Relaxed structures from a DFT study of a Si dangling bond (backed by two O and one Si) near the interface of SiO2 on Si(110)

They can include metastable forms and reference structures, such as a clean host or a free molecule. Learned potentials proposed many of the starting structures, and made any amorphous part.

A reaction's end (FH7O74Si152), relaxed in r2SCAN:
234
Lattice="10.8886 0 0 0 11.5491 0 -0.1241 0.8352 31.0585" pbc="T T T"
Si 1.518 4.085 0.548
Si 1.513 0.317 0.624
Si 7.932 2.154 0.626
Si 7.967 6.08 0.636
Si 2.866 6.034 0.684
Si 1.445 7.892 0.656
Si 2.731 9.865 0.7
Si 6.628 0.208 0.83
Si 2.915 2.201 0.779
Si 6.68 4.13 0.843
Si 8.072 9.927 0.807
Si 6.694 8.032 0.859
Si 9.507 2.195 2.432
Si 0.031 4.111 2.441
Si 9.525 6.037 2.445
Si 0.018 0.294 2.494
Si 0 7.955 2.536
Si 9.546 9.905 2.618
Si 4.074 6.036 2.698
Si 3.998 9.879 2.69
Si 5.352 0.244 2.763
Si 4.064 2.204 2.794
Si 5.409 4.118 2.779
Si 5.387 7.99 2.774
Si 8.188 2.191 4.447
Si 1.3 0.278 4.505
Si 1.293 4.122 4.475
Si 8.194 6.04 4.453
Si 1.302 7.96 4.521
Si 6.823 0.265 4.574
Si 2.642 2.202 4.617
Si 6.842 4.118 4.594
Si 2.658 6.04 4.555
Si 6.833 7.966 4.597
Si 2.641 9.892 4.576
Si 8.187 9.894 4.554
Si 9.503 2.191 6.414
Si 10.853 4.122 6.422
Si 9.502 6.047 6.423
Si 5.429 0.271 6.475
Si 10.86 0.271 6.451
Si 4.063 2.199 6.49
Si 5.438 4.12 6.484
Si 4.062 6.039 6.456
Si 5.429 7.966 6.488
Si 10.861 7.964 6.464
Si 4.059 9.893 6.466
Si 9.512 9.893 6.486
Si 8.139 2.194 8.347
Si 1.341 4.12 8.348
Si 1.349 0.269 8.372
Si 6.778 0.269 8.399
Si 2.706 2.197 8.403
Si 6.782 4.12 8.405
Si 2.709 6.042 8.381
Si 8.136 6.048 8.354
Si 1.35 7.966 8.383
Si 6.774 7.969 8.417
Si 2.711 9.893 8.4
Si 8.137 9.893 8.395
Si 4.06 2.195 10.324
Si 9.507 2.192 10.268
Si -0.025 4.123 10.269
Si 5.422 4.121 10.325
Si 4.064 6.046 10.309
Si 9.506 6.051 10.273
Si -0.012 7.969 10.312
Si 5.423 7.971 10.346
Si 4.06 9.892 10.337
Si 9.513 9.89 10.303
Si -0.018 11.816 10.296
Si 5.419 11.817 10.321
Si 2.684 2.195 12.229
Si 8.143 2.19 12.193
Si 1.335 4.129 12.194
Si 6.791 4.124 12.235
Si 2.702 6.05 12.225
Si 8.149 6.053 12.201
Si 8.161 9.891 12.227
Si 1.335 11.811 12.231
Si 6.791 11.806 12.23
Si 1.339 7.973 12.256
Si 6.788 7.98 12.273
Si 2.703 9.894 12.269
Si 4.075 2.18 14.121
Si 9.524 2.188 14.092
Si -0.026 4.121 14.109
Si 5.414 4.112 14.149
Si 4.084 6.067 14.133
Si 9.504 6.059 14.12
Si 5.421 11.816 14.147
Si -0.014 7.973 14.196
Si 5.424 7.989 14.212
Si 4.042 9.897 14.223
Si 9.504 9.886 14.159
Si -0.019 11.811 14.159
Si 1.457 4.102 15.934
Si 8.208 2.196 16.019
Si 8.088 6.045 15.994
Si 2.711 6.065 16.026
Si 8.088 9.903 16.041
Si 2.77 2.163 16.057
Si 6.789 4.094 16.053
Si 1.329 11.845 16.099
Si 6.791 11.85 16.054
Si 1.294 7.966 16.175
Si 6.717 7.983 16.195
Si 2.673 9.893 16.179
Si 0.176 4.164 17.834
Si 9.517 5.932 17.82
Si 9.626 2.317 17.919
Si 9.425 9.965 17.942
Si 4.117 2.181 18
Si 5.454 4.107 18.004
Si 4.03 5.982 17.961
Si 10.675 7.964 18.032
Si -0.039 11.822 18.034
Si 5.466 11.806 17.998
Si 5.286 7.937 18.16
Si 4.006 9.985 18.158
O 8.592 2.748 19.138
O 8.589 5.498 19.123
H 3.22 2.181 19.195
O 1.059 4.232 19.244
O 3.089 5.937 19.313
O 8.507 10.127 19.303
O 6.365 4.119 19.389
O 0.877 11.636 19.395
O 6.406 11.734 19.352
O 3.167 10.335 19.55
O 6.079 7.654 19.597
Si 7.95 4.128 19.706
Si 1.889 5.282 20.162
Si 7.426 10.854 20.244
Si 0.298 7.915 20.321
Si 1.784 10.676 20.338
O 0.921 6.464 20.664
O 1.095 9.263 20.679
F 9.702 8.007 20.89
Si 6.115 8.182 21.119
O 6.668 9.701 21.089
O 8.27 4.118 21.267
O 8.102 11.877 21.301
O 2.479 4.522 21.45
O 4.636 8.238 21.799
O 1.941 11.439 21.75
O 6.981 7.198 22.093
O 3.067 2.108 22.342
O 4.939 3.973 22.345
Si 3.341 3.694 22.506
Si 8.71 4.579 22.728
Si 7.691 0.817 22.785
O 6.6 2 22.761
O 9.183 6.13 22.83
Si 2.077 0.98 22.933
O 0.724 7.766 22.882
O 9.957 3.697 23.233
H 0.317 6.971 23.237
Si 8.11 7.275 23.267
O 0.69 1.658 23.429
Si 6.07 3.394 23.366
Si 4.449 8.347 23.404
O 8.418 8.868 23.45
H 0.567 8.464 23.533
O 9.012 1.255 23.586
O 7.354 4.351 23.605
O 6.993 11.154 23.562
O 3.246 9.334 23.794
Si 10.196 2.274 23.966
O 2.925 4.051 24.042
O 4.1 6.875 24.001
O 5.828 8.907 24.067
Si 7.231 9.708 24.201
O 2.703 11.814 24.253
O 0.86 9.943 24.659
O 5.325 3.234 24.807
O 7.815 6.85 24.83
Si 2.446 10.308 24.793
Si 3.891 3.788 25.327
H 0.274 10.09 25.405
Si 3.595 6.681 25.53
O 10.125 2.524 25.575
O 1.989 6.888 25.647
O 7.632 9.953 25.753
O 10.275 7.135 25.907
O 9.05 4.87 26.112
O 4.027 5.22 26.079
Si 8.791 6.468 26.066
O 3.245 2.682 26.294
O 2.903 10.093 26.333
H 6.641 12.255 26.285
O 4.323 7.84 26.377
Si 9.457 3.434 26.737
Si 0.791 7.036 26.711
Si 6.785 10.889 26.788
O 5.354 10.214 26.999
Si 4.077 9.267 27.092
O 8.128 2.785 27.409
O 8.124 7.036 27.421
O 1.367 1.314 27.578
O 1.01 8.353 27.617
Si 2.641 2.293 27.727
O 0.84 5.81 27.741
O 10.475 3.595 27.989
O 7.497 10.896 28.239
O 9.877 12.033 28.354
O 2.169 3.65 28.484
O 9.699 9.434 28.49
O 3.73 1.494 28.624
Si 0.781 4.473 28.62
O 3.84 8.883 28.648
O 7.386 4.946 28.709
Si 7.451 3.347 28.772
Si 7.411 6.545 28.779
Si 0.376 9.183 28.837
Si 0.551 12.132 28.763
O 5.925 2.84 28.853
O 5.899 7.129 28.86
O 1.124 10.621 28.919
Si 8.945 10.812 28.895
Si 4.755 7.976 29.64
Si 4.8 2.059 29.696
O 8.303 2.9 30.09
O 8.291 6.987 30.082
O 0.683 1.34 30.187
O 0.541 4.834 30.178
O 0.509 8.484 30.283
O 3.765 6.971 30.437
O 5.521 0.89 30.548
O 8.871 10.878 30.501
O 5.514 8.982 30.649
H 3.547 10.708 30.616
O 4.004 3.04 30.706
H 5.597 5.025 30.77

A reaction's end (FH7O74Si152), relaxed in r2SCAN:
234
Lattice="10.8886 0 0 0 11.5491 0 -0.1241 0.8352 31.0585" pbc="T T T"
Si 1.51 4.092 0.536
Si 1.503 0.308 0.615
Si 7.923 2.144 0.63
Si 7.959 6.069 0.644
Si 2.855 6.034 0.697
Si 1.434 7.891 0.655
Si 2.726 9.86 0.696
Si 6.619 0.198 0.831
Si 2.899 2.199 0.768
Si 6.674 4.121 0.849
Si 8.07 9.921 0.817
Si 6.694 8.025 0.867
Si 9.506 2.186 2.428
Si 0.028 4.103 2.433
Si 9.526 6.03 2.445
Si 0.017 0.286 2.491
Si -0.002 7.95 2.539
Si 9.545 9.899 2.625
Si 4.074 6.034 2.703
Si 3.996 9.873 2.684
Si 5.345 0.24 2.761
Si 4.054 2.199 2.784
Si 5.401 4.11 2.779
Si 5.387 7.986 2.779
Si 8.192 2.184 4.442
Si 1.303 0.27 4.498
Si 1.296 4.115 4.466
Si 8.197 6.032 4.45
Si 1.305 7.954 4.517
Si 6.825 0.26 4.567
Si 2.643 2.195 4.613
Si 6.846 4.11 4.586
Si 2.66 6.034 4.556
Si 6.839 7.96 4.597
Si 2.644 9.885 4.571
Si 8.188 9.89 4.557
Si -0.021 0.263 6.445
Si 9.513 2.184 6.405
Si 10.861 4.115 6.415
Si 4.073 6.031 6.45
Si 9.51 6.039 6.417
Si 5.437 0.265 6.468
Si 4.072 2.192 6.48
Si 5.447 4.112 6.476
Si -0.022 7.958 6.457
Si 5.439 7.958 6.488
Si 4.071 9.886 6.456
Si 9.52 9.886 6.485
Si 8.153 2.186 8.338
Si 1.356 4.112 8.338
Si 8.15 6.04 8.35
Si 1.365 0.26 8.36
Si 6.792 0.262 8.388
Si 2.719 2.189 8.393
Si 6.796 4.111 8.392
Si 2.724 6.034 8.372
Si 1.366 7.958 8.367
Si 6.789 7.961 8.415
Si 2.726 9.884 8.389
Si 8.149 9.885 8.395
Si 4.078 2.187 10.312
Si 9.531 2.183 10.252
Si -0.005 4.116 10.26
Si 5.44 4.112 10.309
Si 4.083 6.038 10.296
Si 9.528 6.043 10.264
Si 0.009 7.961 10.293
Si 5.444 7.962 10.346
Si 4.081 9.883 10.322
Si 9.534 9.88 10.299
Si 0.002 11.806 10.283
Si 5.437 11.809 10.308
Si 2.704 2.185 12.216
Si 8.171 2.18 12.172
Si 1.355 4.121 12.188
Si 6.826 4.115 12.207
Si 2.725 6.041 12.209
Si 8.179 6.045 12.196
Si 1.362 7.964 12.229
Si 8.19 9.88 12.228
Si 1.357 11.799 12.215
Si 6.823 11.795 12.206
Si 6.815 7.97 12.273
Si 2.727 9.885 12.252
Si 4.122 2.172 14.088
Si 9.549 2.173 14.072
Si -0.008 4.108 14.104
Si 5.455 4.103 14.113
Si 4.126 6.054 14.102
Si 9.525 6.051 14.125
Si 0.006 11.8 14.142
Si 5.461 11.807 14.118
Si 0.012 7.965 14.163
Si 5.459 7.981 14.218
Si 4.085 9.891 14.192
Si 9.523 9.875 14.173
Si 1.496 4.071 15.913
Si 2.835 2.156 16.026
Si 8.242 2.177 16.002
Si 6.835 4.077 16.009
Si 2.742 6.029 15.978
Si 8.094 6.052 15.997
Si 6.814 11.836 16.036
Si 1.375 7.961 16.094
Si 2.718 9.902 16.135
Si 8.104 9.884 16.067
Si 1.391 11.851 16.053
Si 6.715 7.977 16.235
Si 0.202 4.157 17.8
Si 9.565 5.915 17.779
Si 9.675 2.291 17.89
Si 4.053 5.922 17.904
Si 10.746 7.962 17.903
Si 9.494 9.996 17.933
Si 4.163 2.179 17.982
Si 5.523 4.088 17.954
Si 0.039 11.829 17.977
Si 5.487 11.788 17.978
Si 3.999 9.987 18.141
Si 5.204 7.917 18.171
O 8.659 2.662 19.147
O 8.782 5.387 19.149
F 8.102 7.886 19.053
H 3.252 2.208 19.167
O 6.463 4.119 19.319
O 0.978 4.303 19.269
O 3.153 5.788 19.275
O 6.455 11.704 19.307
O 8.74 10.354 19.363
O 0.905 11.646 19.375
O 3.16 10.321 19.543
Si 8.034 4.059 19.688
O 5.695 7.583 19.716
H 8.713 7.863 19.827
Si 1.924 5.27 20.161
Si 0.405 7.913 20.15
Si 7.494 10.883 20.229
Si 1.786 10.685 20.336
O 1.137 6.577 20.709
O 1.074 9.274 20.698
O 9.777 7.835 20.833
O 6.756 9.646 20.973
Si 5.997 8.231 21.148
O 8.274 4.061 21.268
O 8.043 11.915 21.342
H 9.657 7.05 21.406
O 2.43 4.467 21.455
O 1.915 11.432 21.761
O 4.577 8.461 21.899
O 6.838 7.228 22.142
O 3.053 2.08 22.397
O 4.888 3.978 22.354
Si 3.298 3.673 22.529
Si 8.662 4.578 22.724
Si 7.634 0.841 22.823
O 6.525 2.004 22.81
O 9.065 6.173 22.764
Si 2.022 0.972 22.955
O 9.917 3.751 23.285
Si 7.963 7.267 23.321
O 0.624 1.678 23.378
Si 6.013 3.415 23.386
Si 4.401 8.423 23.501
O 8.34 8.844 23.509
O 8.947 1.312 23.616
O 7.301 4.378 23.584
O 6.961 11.152 23.582
O 3.143 9.328 23.902
Si 10.16 2.303 23.982
O 4.082 6.911 24.017
O 2.876 4.058 24.054
H 0.292 9.637 24.125
O 5.777 8.95 24.188
Si 7.192 9.733 24.274
O 2.573 11.801 24.299
O 5.286 3.29 24.834
O 7.74 6.788 24.861
O 0.74 9.943 24.916
Si 2.317 10.308 24.886
Si 3.837 3.813 25.349
Si 3.53 6.71 25.535
O 10.13 2.531 25.591
O 1.925 6.928 25.589
O 7.61 9.996 25.81
O 10.214 7.133 25.904
O 9.017 4.853 26.133
O 3.946 5.248 26.095
Si 8.752 6.447 26.09
O 3.216 2.687 26.305
H 6.577 0.722 26.359
O 4.237 7.863 26.406
O 2.843 10.137 26.409
Si 0.743 7.04 26.682
Si 9.445 3.423 26.759
Si 6.739 10.904 26.853
O 5.315 10.209 27.038
Si 4.016 9.289 27.136
O 8.113 2.766 27.416
O 8.086 7.03 27.435
O 1.346 1.304 27.581
Si 2.618 2.281 27.738
O 0.834 5.761 27.654
O 0.983 8.299 27.654
O 10.45 3.586 28.019
O 7.458 10.898 28.298
O 9.85 12.023 28.362
O 2.151 3.635 28.502
O 9.664 9.417 28.51
O 3.713 1.48 28.626
Si 0.771 4.477 28.606
O 7.358 4.933 28.709
O 3.808 8.887 28.69
O 5.909 2.822 28.85
Si 7.433 3.333 28.776
Si 7.381 6.532 28.792
Si 0.344 9.166 28.84
Si 0.528 12.112 28.757
O 5.871 7.121 28.868
O 1.097 10.602 28.919
Si 8.927 10.803 28.912
Si 4.785 2.045 29.696
Si 4.737 7.972 29.659
O 8.288 2.893 30.093
O 8.27 6.969 30.087
O 0.669 1.322 30.182
O 0.546 4.885 30.156
O 0.481 8.483 30.297
O 3.76 6.958 30.457
O 8.879 10.875 30.521
O 5.507 0.879 30.552
H 3.541 10.703 30.612
O 3.995 3.034 30.704
O 5.51 8.973 30.661
H 5.594 5.017 30.773

A reaction's end (FH7O74Si152), relaxed in r2SCAN:
234
Lattice="10.8886 0 0 0 11.5491 0 -0.1241 0.8352 31.0585" pbc="T T T"
Si 1.514 4.101 0.535
Si 1.496 0.323 0.609
Si 7.919 2.161 0.627
Si 7.951 6.086 0.638
Si 2.855 6.051 0.681
Si 1.43 7.905 0.663
Si 2.719 9.874 0.698
Si 6.622 0.21 0.83
Si 2.901 2.205 0.765
Si 6.665 4.136 0.845
Si 8.067 9.93 0.802
Si 6.682 8.041 0.854
Si 9.498 2.204 2.429
Si 0.023 4.12 2.431
Si 9.515 6.045 2.443
Si 0.008 0.302 2.486
Si -0.011 7.964 2.542
Si 9.537 9.913 2.616
Si 4.065 6.047 2.695
Si 3.987 9.889 2.687
Si 5.341 0.253 2.76
Si 4.048 2.211 2.784
Si 5.394 4.125 2.778
Si 5.377 8 2.771
Si 8.18 2.2 4.444
Si 8.184 6.047 4.45
Si 1.289 0.286 4.498
Si 1.284 4.131 4.467
Si 1.294 7.969 4.522
Si 6.813 0.275 4.571
Si 2.632 2.21 4.611
Si 6.832 4.126 4.591
Si 2.649 6.049 4.552
Si 6.824 7.976 4.592
Si 2.631 9.902 4.573
Si 8.177 9.905 4.55
Si 10.851 0.28 6.446
Si 9.496 2.201 6.41
Si 10.845 4.131 6.417
Si 9.493 6.056 6.419
Si 5.42 0.281 6.472
Si 4.054 2.208 6.485
Si 5.429 4.128 6.481
Si 4.054 6.048 6.452
Si 5.421 7.975 6.484
Si 10.852 7.974 6.462
Si 4.052 9.903 6.462
Si 9.503 9.902 6.482
Si 8.132 2.204 8.344
Si 1.334 4.13 8.343
Si 8.129 6.058 8.35
Si 1.342 0.279 8.367
Si 6.771 0.279 8.394
Si 2.698 2.207 8.398
Si 6.775 4.129 8.401
Si 2.702 6.052 8.378
Si 1.343 7.976 8.379
Si 6.767 7.979 8.412
Si 2.704 9.903 8.396
Si 8.129 9.903 8.391
Si -0.024 0.277 10.291
Si 5.413 0.279 10.316
Si 4.054 2.205 10.32
Si 9.502 2.202 10.264
Si -0.031 4.134 10.266
Si 5.416 4.131 10.321
Si 4.058 6.056 10.305
Si 9.499 6.061 10.268
Si -0.018 7.979 10.306
Si 5.417 7.982 10.342
Si 4.055 9.903 10.332
Si 9.507 9.9 10.299
Si 2.678 2.205 12.225
Si 8.14 2.201 12.189
Si 1.33 4.14 12.191
Si 6.786 4.133 12.232
Si 2.698 6.06 12.221
Si 8.144 6.062 12.196
Si 1.335 7.983 12.247
Si 8.156 9.902 12.224
Si 1.33 11.821 12.226
Si 6.786 11.817 12.225
Si 6.783 7.991 12.269
Si 2.699 9.906 12.264
Si 4.069 2.191 14.117
Si 9.523 2.199 14.088
Si -0.028 4.132 14.11
Si 5.41 4.121 14.146
Si 4.081 6.077 14.129
Si 9.5 6.069 14.113
Si 5.417 11.829 14.141
Si -0.019 7.984 14.182
Si 5.418 8.001 14.207
Si 4.038 9.91 14.217
Si 9.5 9.898 14.157
Si -0.022 11.822 14.155
Si 1.455 4.112 15.937
Si 8.212 2.207 16.017
Si 6.788 4.101 16.048
Si 2.712 6.072 16.026
Si 8.078 6.057 15.983
Si 8.078 9.916 16.036
Si 6.788 11.865 16.047
Si 2.77 2.173 16.058
Si 1.325 11.857 16.097
Si 1.301 7.978 16.151
Si 6.709 7.995 16.191
Si 2.673 9.908 16.174
Si 0.174 4.183 17.837
Si 9.505 5.939 17.806
Si 9.627 2.332 17.922
Si 9.41 9.986 17.94
Si 4.12 2.191 18.001
Si 5.461 4.115 18.002
Si 4.036 5.987 17.958
Si 10.658 7.98 17.979
Si -0.042 11.833 18.034
Si 5.469 11.816 17.992
Si 5.282 7.946 18.159
Si 4.007 9.997 18.153
O 8.592 2.765 19.138
O 8.588 5.517 19.118
H 3.222 2.196 19.195
O 1.031 4.281 19.261
O 3.111 5.92 19.319
O 8.51 10.124 19.316
O 6.411 11.733 19.342
O 6.368 4.135 19.39
O 0.871 11.627 19.392
O 3.177 10.362 19.546
O 6.074 7.661 19.596
Si 7.954 4.145 19.708
Si 1.898 5.303 20.176
Si 0.333 7.941 20.229
Si 7.422 10.857 20.249
Si 1.795 10.689 20.341
O 0.982 6.531 20.683
O 1.133 9.257 20.679
F 9.791 8.018 20.929
Si 6.1 8.187 21.12
O 6.658 9.705 21.09
O 8.288 4.142 21.265
O 8.088 11.887 21.302
O 2.459 4.531 21.468
O 1.939 11.46 21.744
O 4.618 8.24 21.793
O 6.958 7.198 22.098
O 4.924 3.99 22.348
O 3.067 2.114 22.366
Si 3.329 3.7 22.521
Si 8.709 4.597 22.734
Si 7.682 0.837 22.786
O 6.587 2.019 22.757
O 9.169 6.161 22.833
Si 2.067 0.983 22.949
H -0.055 7.064 23.075
O 0.628 7.734 23.216
O 9.957 3.729 23.252
Si 8.071 7.287 23.286
O 0.685 1.688 23.418
Si 6.059 3.413 23.366
Si 4.436 8.361 23.4
O 8.391 8.876 23.45
O 9.002 1.295 23.571
O 7.343 4.376 23.592
O 6.991 11.175 23.57
H 1.286 7.289 23.763
O 3.206 9.31 23.779
Si 10.195 2.293 23.971
O 4.094 6.883 24.002
O 2.917 4.073 24.055
O 5.811 8.928 24.051
H 0.51 9.229 24.11
Si 7.215 9.727 24.207
O 2.679 11.802 24.261
O 0.785 10.001 24.65
O 5.32 3.26 24.811
O 7.801 6.853 24.845
Si 2.361 10.286 24.767
Si 3.884 3.803 25.34
Si 3.611 6.702 25.543
O 10.122 2.536 25.579
O 1.995 6.932 25.624
O 7.587 9.946 25.764
O 10.271 7.117 25.937
O 9.024 4.869 26.117
O 4.018 5.237 26.093
Si 8.783 6.469 26.082
H 6.667 0.726 26.301
O 3.242 2.695 26.305
O 2.855 10.064 26.303
O 4.341 7.862 26.38
Si 9.449 3.438 26.743
Si 0.796 7.037 26.717
Si 6.763 10.902 26.796
O 5.303 10.28 26.983
Si 4.05 9.298 27.075
O 8.122 2.786 27.416
O 8.108 7.04 27.43
O 1.358 1.306 27.571
Si 2.636 2.276 27.73
O 0.906 5.763 27.682
O 1.022 8.307 27.671
O 10.465 3.605 27.996
O 7.473 10.873 28.249
O 9.857 12.025 28.351
O 2.166 3.618 28.513
O 9.685 9.42 28.495
O 3.728 1.474 28.621
Si 0.792 4.466 28.611
O 3.834 8.907 28.636
O 7.359 4.948 28.709
Si 0.534 12.121 28.747
Si 7.439 3.35 28.774
Si 7.392 6.548 28.784
Si 0.361 9.179 28.843
O 5.917 2.832 28.851
O 5.882 7.138 28.862
O 1.111 10.615 28.92
Si 8.931 10.8 28.887
Si 4.74 7.997 29.631
Si 4.793 2.047 29.692
O 8.293 2.912 30.093
O 8.275 6.984 30.085
O 0.667 1.335 30.173
O 0.545 4.869 30.159
O 0.479 8.5 30.304
O 3.746 6.995 30.43
O 5.516 0.883 30.549
O 8.86 10.877 30.496
O 5.502 8.996 30.645
H 3.536 10.711 30.615
O 3.999 3.03 30.703
H 5.58 5.032 30.774

A reaction's end (FH7O74Si152), relaxed in r2SCAN:
234
Lattice="10.8886 0 0 0 11.5491 0 -0.1241 0.8352 31.0585" pbc="T T T"
Si 1.519 4.101 0.537
Si 1.5 0.317 0.616
Si 7.928 2.157 0.619
Si 7.967 6.079 0.636
Si 2.866 6.048 0.684
Si 1.438 7.899 0.672
Si 2.727 9.87 0.701
Si 6.628 0.208 0.825
Si 2.904 2.203 0.762
Si 6.676 4.133 0.843
Si 8.073 9.926 0.819
Si 6.7 8.032 0.874
Si 9.508 2.199 2.424
Si 0.035 4.114 2.436
Si 9.528 6.039 2.445
Si 0.02 0.299 2.495
Si 0 7.96 2.549
Si 9.55 9.911 2.626
Si 4.078 6.039 2.696
Si 4 9.882 2.686
Si 5.351 0.249 2.757
Si 4.056 2.207 2.781
Si 5.407 4.117 2.777
Si 5.389 7.992 2.783
Si 8.194 2.194 4.44
Si 1.305 0.281 4.502
Si 1.298 4.125 4.47
Si 8.198 6.041 4.452
Si 1.308 7.963 4.525
Si 6.826 0.27 4.567
Si 2.647 2.205 4.612
Si 6.846 4.119 4.588
Si 2.663 6.042 4.553
Si 6.839 7.969 4.6
Si 2.647 9.896 4.573
Si 8.189 9.899 4.557
Si -0.021 0.273 6.448
Si 9.512 2.194 6.406
Si 10.861 4.124 6.418
Si 9.509 6.049 6.421
Si 5.438 0.275 6.47
Si 4.072 2.202 6.483
Si 5.447 4.122 6.48
Si 4.072 6.041 6.451
Si -0.022 7.967 6.465
Si 5.439 7.968 6.491
Si 4.07 9.896 6.46
Si 9.519 9.896 6.486
Si 8.151 2.196 8.34
Si 1.353 4.122 8.343
Si 1.362 0.271 8.365
Si 6.79 0.271 8.391
Si 2.717 2.2 8.395
Si 6.795 4.122 8.398
Si 2.721 6.044 8.374
Si 8.149 6.05 8.355
Si 1.362 7.968 8.378
Si 6.787 7.971 8.419
Si 2.723 9.894 8.393
Si 8.148 9.895 8.397
Si 4.074 2.197 10.314
Si 9.525 2.194 10.258
Si -0.009 4.126 10.266
Si 5.436 4.123 10.315
Si 4.078 6.049 10.299
Si 9.523 6.053 10.273
Si 0.005 7.971 10.307
Si 5.439 7.973 10.349
Si 4.075 9.892 10.327
Si 9.529 9.89 10.304
Si -0.002 11.817 10.289
Si 5.432 11.819 10.311
Si 2.7 2.196 12.219
Si 8.16 2.191 12.178
Si 1.352 4.133 12.192
Si 6.815 4.128 12.217
Si 2.721 6.052 12.215
Si 8.171 6.056 12.205
Si 1.357 7.974 12.249
Si 8.181 9.89 12.231
Si 1.353 11.81 12.221
Si 6.813 11.805 12.212
Si 6.806 7.979 12.277
Si 2.723 9.895 12.259
Si 4.113 2.184 14.093
Si 9.543 2.19 14.073
Si -0.014 4.122 14.106
Si 5.446 4.116 14.127
Si 4.11 6.065 14.117
Si 9.517 6.061 14.136
Si -0.006 11.813 14.145
Si 5.452 11.818 14.127
Si 0.003 7.973 14.187
Si 5.451 7.988 14.224
Si 4.074 9.898 14.203
Si 9.518 9.884 14.172
Si 1.472 4.082 15.925
Si 2.811 2.169 16.021
Si 8.247 2.201 16.009
Si 6.818 4.093 16.032
Si 2.717 6.04 15.99
Si 8.098 6.057 16.018
Si 6.828 11.861 16.029
Si 1.337 7.966 16.146
Si 2.696 9.904 16.141
Si 8.099 9.897 16.062
Si 1.377 11.857 16.056
Si 6.719 7.984 16.233
Si 0.197 4.157 17.831
Si 9.547 5.906 17.827
Si 9.669 2.288 17.913
Si 4.022 5.95 17.918
Si 9.47 10.008 17.939
Si 5.49 11.827 17.95
Si 4.137 2.191 17.971
Si 5.488 4.103 17.975
Si 10.7 7.967 17.981
Si 0.037 11.821 17.988
Si 5.2 7.934 18.148
Si 4.028 10.018 18.105
H 3.233 2.189 19.161
O 8.627 2.636 19.153
O 8.74 5.349 19.161
O 6.424 4.092 19.339
O 1.003 4.284 19.285
O 3.092 5.887 19.276
F 8.151 7.845 19.324
O 8.677 10.383 19.344
O 6.406 11.752 19.318
O 0.909 11.596 19.376
O 3.253 10.419 19.524
Si 7.997 4.027 19.711
O 5.697 7.597 19.686
H 8.769 7.972 20.069
Si 1.903 5.296 20.179
Si 0.435 7.962 20.226
Si 7.442 10.917 20.224
Si 1.873 10.707 20.328
O 1.038 6.551 20.734
O 1.286 9.243 20.699
O 9.872 8.158 21.032
O 6.726 9.667 20.969
Si 6.017 8.219 21.126
O 8.226 4.01 21.29
O 8.022 11.924 21.345
O 2.478 4.52 21.459
H 9.796 8.955 21.571
O 1.97 11.471 21.739
O 4.596 8.408 21.889
O 6.888 7.224 22.097
O 3.058 2.121 22.397
O 4.92 3.99 22.386
Si 3.323 3.708 22.54
Si 8.677 4.55 22.726
Si 7.634 0.828 22.841
O 9.098 6.116 22.766
O 6.513 1.978 22.862
Si 2.054 0.988 22.953
O 9.938 3.705 23.252
Si 8.037 7.241 23.258
O 0.647 1.655 23.399
Si 6.031 3.407 23.424
O 8.395 8.837 23.437
Si 4.435 8.393 23.491
O 8.962 1.28 23.62
O 7.336 4.34 23.629
O 6.982 11.12 23.584
O 3.199 9.321 23.906
Si 10.174 2.277 23.978
O 4.093 6.892 24.027
O 2.89 4.085 24.066
O 5.828 8.898 24.157
Si 7.237 9.689 24.242
O 2.641 11.814 24.281
O 0.754 10.112 24.689
O 7.794 6.833 24.83
Si 2.351 10.323 24.847
O 5.289 3.295 24.867
H 0.325 9.279 24.897
Si 3.838 3.821 25.365
Si 3.553 6.713 25.549
O 10.13 2.533 25.586
O 1.946 6.953 25.614
O 7.656 9.933 25.784
O 10.251 7.178 25.922
O 9.069 4.885 26.125
O 3.945 5.252 26.125
Si 8.78 6.476 26.07
O 3.196 2.696 26.312
H 6.702 12.251 26.307
O 4.274 7.864 26.408
O 2.832 10.108 26.385
Si 9.453 3.439 26.745
Si 0.771 7.027 26.717
Si 6.787 10.877 26.8
O 5.322 10.252 26.936
Si 4.045 9.308 27.102
O 8.11 2.801 27.397
O 8.1 7.039 27.419
O 1.342 1.298 27.591
Si 2.615 2.275 27.745
O 0.85 5.747 27.671
O 1.006 8.298 27.677
O 10.451 3.581 28.016
O 7.46 10.843 28.27
O 9.841 12.009 28.358
O 2.149 3.619 28.529
O 9.678 9.403 28.506
O 3.719 1.476 28.624
Si 0.77 4.459 28.623
O 7.352 4.952 28.705
O 3.859 8.944 28.668
O 5.911 2.832 28.84
Si 7.431 3.354 28.763
Si 7.393 6.552 28.78
Si 0.517 12.111 28.764
O 5.888 7.152 28.863
Si 0.353 9.165 28.859
O 1.096 10.604 28.935
Si 8.923 10.782 28.904
Si 4.753 8.006 29.648
Si 4.793 2.047 29.689
O 8.287 2.909 30.079
O 8.282 6.983 30.079
O 0.649 1.323 30.189
O 0.536 4.879 30.167
O 0.481 8.484 30.316
O 3.753 6.999 30.43
O 5.524 0.884 30.542
O 8.866 10.861 30.511
H 3.54 10.71 30.615
O 4.004 3.03 30.703
O 5.518 8.992 30.669
H 5.591 5.033 30.772
